Calculated properties

| crystal | symmetry | system | functional | formation energy E_f [eV] |
|---|---|---|---|---|
| NaBiTi2O6 | No. 99 | neutral sodium vacancy (VNa), supercell size: 40 atoms, reference: pure elements | vdW-DF2 | 4.35 |
| Mg2PdAu4Zn | P4/mmm | neutral Zn-on-Mg antisite (next to 8 Au and 4 Zn), 32-atom cell, from the pure elements | DFT-PBEsol | 0.72 |